Cu$_2$GaInS$_4$ (space group I-4), ε_[110] = +1.5%, uniaxial | DD-RSH-CAM | theoretical electronic band gap 2.22 eV
CSi$_7$ (space group R3) | HSE06 hybrid DFT | theoretical electronic band gap 0.00 eV
GaAlN2 (space group P4/nmm), +0.8% biaxial strain in the (001) plane | sX-LDA | theoretical electronic band gap 2.92 eV
GeO$_4$Ti (space group Cc), under biaxial strain of -2% in the (100) plane | GW (G₀W₀@r2SCAN) (remark: doubtful: the step to a band edge, which was taken from another method's bands, may not hold here) | theoretical electronic band gap 7.04 eV